Ca$_{2}$O$_{8}$Sn$_{3}$ (R-3m); r2SCAN+rVV10; net magnetization 0.00 μB/atom
ZnNb4Se8 (F-43m); r2SCAN+rVV10; net magnetization 0.00 μB/atom
Bi$_{3}$Pb (R-3m); r2SCAN+rVV10; net magnetization 0.00 μB/atom
Y4Te2Se3 (P-3m1); vdW-DF3-opt2; net magnetization 0.00 μB/atom
AsGe$_{2}$Se (R-3m); DFT-PBEsol; net magnetization 0.00 μB/atom
O$_{6}$Sr$_{2}$W (P2$_{1}$/c); r2SCAN+rVV10; net magnetization 0.00 μB/atom
NbPTe (Immm); r2SCAN+rVV10; net magnetization 0.00 μB/atom
As$_{3}$GaMgSi (C222$_{1}$); r2SCAN+rVV10; net magnetization 0.00 μB/atom